{"compound": "titanium nickel germanide TiNi₉Ge₂", "space_group": "P3̄m1, No. 164", "method": "r2SCAN", "density [g/cm³]": 8.96, "cohesive energy [eV/atom]": 4.82, "states at Fermi level [per eV per atom]": 0.415}
{"compound": "GeSi₂O₆", "space_group": "C2, No. 5", "method": "r2SCAN", "density [g/cm³]": 3.21, "energy above competing phases [meV/atom]": 29, "cohesive energy [eV/atom]": 5.95}
{"compound": "FeB-type HfSi", "method": "r2SCAN", "density [g/cm³]": 10.13, "energy above competing phases [meV/atom]": -84, "cohesive energy [eV/atom]": 6.37, "states at Fermi level [per eV per atom]": 0.19, "experimental value": "density = 10.27 g/cm³ (FeB type)"}
{"compound": "palladium hafnium oxide PdHf₃O₈", "space_group": "P2, No. 3", "method": "PBEsol", "density [g/cm³]": 9.09, "energy above competing phases [meV/atom]": 88}
{"compound": "titanium gallium carbide Ti₆Ga₃C₂", "space_group": "P6₃/mcm, No. 193", "method": "r2SCAN", "density [g/cm³]": 5.34, "cohesive energy [eV/atom]": 5.34, "states at Fermi level [per eV per atom]": 0.554}
{"compound": "Ta₂Nb₁₀SnC₄P₇", "space_group": "P6̄m2, No. 187", "method": "r2SCAN", "density [g/cm³]": 7.89, "energy above competing phases [meV/atom]": 52, "cohesive energy [eV/atom]": 6.60, "states at Fermi level [per eV per atom]": 0.37}
{"compound": "Al26Ti6O43", "space_group": "R-3", "method": "r2SCAN", "density [g/cm³]": 4.19, "energy above competing phases [meV/atom]": 45, "cohesive energy [eV/atom]": 6.38, "states at Fermi level [per eV per atom]": 0.06}
{"compound": "Cd₆OS₅", "space_group": "P4̄m2, No. 115", "method": "r2SCAN+rVV10", "density [g/cm³]": 5.08, "energy above competing phases [meV/atom]": 44, "cohesive energy [eV/atom]": 3.01}
{"compound": "Ti4Al2O", "space_group": "P-3m1", "method": "r2SCAN", "density [g/cm³]": 4.25, "energy above competing phases [meV/atom]": 130, "cohesive energy [eV/atom]": 5.11, "states at Fermi level [per eV per atom]": 0.65}
{"compound": "HfVCr intermetallic", "space_group": "Imma, No. 74", "method": "r2SCAN", "density [g/cm³]": 9.75, "energy above competing phases [meV/atom]": 32, "cohesive energy [eV/atom]": 4.81, "states at Fermi level [per eV per atom]": 1.44}
{"compound": "hafnium zinc boride Hf₅ZnB₈", "space_group": "Pmma, No. 51", "method": "r2SCAN", "density [g/cm³]": 11.28, "energy above competing phases [meV/atom]": 3, "cohesive energy [eV/atom]": 6.87, "states at Fermi level [per eV per atom]": 0.10}
{"compound": "TaRe₂Al intermetallic", "space_group": "Fm3̄m, No. 225", "method": "r2SCAN", "density [g/cm³]": 15.80, "cohesive energy [eV/atom]": 6.95, "states at Fermi level [per eV per atom]": 0.764}
{"compound": "Pt5InTe2", "space_group": "I4/mmm", "method": "r2SCAN", "density [g/cm³]": 13.35, "energy above competing phases [meV/atom]": -12, "cohesive energy [eV/atom]": 4.84, "states at Fermi level [per eV per atom]": 0.38}
{"compound": "Fe₅Co₄Al intermetallic", "space_group": "P4mm, No. 99", "method": "r2SCAN", "density [g/cm³]": 7.75, "cohesive energy [eV/atom]": 4.80, "states at Fermi level [per eV per atom]": 0.358}
{"compound": "NbV2W7", "space_group": "P2/m", "method": "r2SCAN", "density [g/cm³]": 15.81, "energy above competing phases [meV/atom]": 24, "cohesive energy [eV/atom]": 7.22, "states at Fermi level [per eV per atom]": 0.45}
{"compound": "hafnium aluminum oxide Hf₆Al₂O", "space_group": "Fm3̄m, No. 225", "method": "r2SCAN", "density [g/cm³]": 11.42, "energy above competing phases [meV/atom]": 88, "cohesive energy [eV/atom]": 6.15, "states at Fermi level [per eV per atom]": 0.05}
{"compound": "zirconium tantalum gallium boride Zr₂Ta₂GaB₆", "space_group": "Cmmm, No. 65", "method": "r2SCAN", "density [g/cm³]": 9.34, "energy above competing phases [meV/atom]": 143, "cohesive energy [eV/atom]": 6.87, "states at Fermi level [per eV per atom]": 0.38}
{"compound": "Ho₄Pt₉Al₂₄ intermetallic", "space_group": "P1̄, No. 2", "method": "r2SCAN", "density [g/cm³]": 8.16, "energy above competing phases [meV/atom]": -71, "states at Fermi level [per eV per atom]": 0.19}
{"compound": "NaNd₃Pt₈ intermetallic", "space_group": "R3m, No. 160", "method": "r2SCAN", "density [g/cm³]": 14.65, "energy above competing phases [meV/atom]": -4, "states at Fermi level [per eV per atom]": 0.73}
{"compound": "SiO₂", "space_group": "Pna2₁, No. 33", "method": "r2SCAN", "density [g/cm³]": 2.27, "energy above competing phases [meV/atom]": 6, "cohesive energy [eV/atom]": 6.46, "experimental value": "SiO2 (hexagonal): density = 2650 kg/m³ (298 K); SiO2 (phase not stated): cohesive energy = 1857 kJ/mol (atomisation enthalpy)"}
{"compound": "Hf₉HgSn₂ intermetallic", "space_group": "P4/mmm, No. 123", "method": "r2SCAN", "density [g/cm³]": 13.26, "energy above competing phases [meV/atom]": 35, "cohesive energy [eV/atom]": 5.55, "states at Fermi level [per eV per atom]": 0.69}
{"compound": "Zr₅Si₃O", "space_group": "P6₃/mcm, No. 193", "method": "r2SCAN", "density [g/cm³]": 6.10, "energy above competing phases [meV/atom]": 7, "cohesive energy [eV/atom]": 6.42, "states at Fermi level [per eV per atom]": 0.45}
{"compound": "NdMnAsO", "space_group": "P4/nmm, No. 129", "method": "r2SCAN", "density [g/cm³]": 6.51, "energy above competing phases [meV/atom]": -131}
{"compound": "NbW₉ intermetallic", "space_group": "P4/mmm, No. 123", "method": "r2SCAN", "density [g/cm³]": 18.03, "energy above competing phases [meV/atom]": 11, "cohesive energy [eV/atom]": 7.83, "states at Fermi level [per eV per atom]": 0.40}
{"compound": "Bi2Re3O12", "space_group": "P4/mmm", "method": "r2SCAN", "density [g/cm³]": 8.73, "energy above competing phases [meV/atom]": 5, "cohesive energy [eV/atom]": 5.25, "states at Fermi level [per eV per atom]": 0.21}
{"compound": "sodium copper tantalum oxide Na₃CuTa₄O₁₂", "space_group": "Pm, No. 6", "method": "r2SCAN", "density [g/cm³]": 7.56, "energy above competing phases [meV/atom]": 36, "cohesive energy [eV/atom]": 6.38}
{"compound": "tantalum phosphide Ta₃P", "space_group": "I4̄, No. 82", "method": "r2SCAN", "density [g/cm³]": 14.67, "energy above competing phases [meV/atom]": 23, "cohesive energy [eV/atom]": 7.46, "states at Fermi level [per eV per atom]": 0.53, "experimental value": "Ta3P (P42/n): density = 14.746 g/cm³ (X-ray)"}
{"compound": "tungsten boride W₂B", "space_group": "I4/mcm, No. 140", "method": "PBEsol", "density [g/cm³]": 17.27, "energy above competing phases [meV/atom]": -15, "states at Fermi level [per eV per atom]": 0.60, "experimental value": "density = 17.14 g/cm³ (γ, tetragonal)"}
{"compound": "YU2C3", "space_group": "I4/mmm", "method": "r2SCAN", "density [g/cm³]": 10.44, "energy above competing phases [meV/atom]": 45, "cohesive energy [eV/atom]": 6.65, "states at Fermi level [per eV per atom]": 0.65}
{"compound": "PrIr₄Ga intermetallic", "space_group": "P6̄m2, No. 187", "method": "r2SCAN", "density [g/cm³]": 15.40, "energy above competing phases [meV/atom]": 30, "states at Fermi level [per eV per atom]": 0.56}
{"compound": "Hf9CdSn2", "space_group": "P4/mmm", "method": "PBEsol", "density [g/cm³]": 13.04, "energy above competing phases [meV/atom]": 10, "states at Fermi level [per eV per atom]": 0.70}
{"compound": "D022 TiAl3", "space_group": "I4/mmm", "method": "r2SCAN", "density [g/cm³]": 3.42, "energy above competing phases [meV/atom]": 9, "cohesive energy [eV/atom]": 4.30, "states at Fermi level [per eV per atom]": 0.39, "experimental value": "density = 3.4 g/cm³"}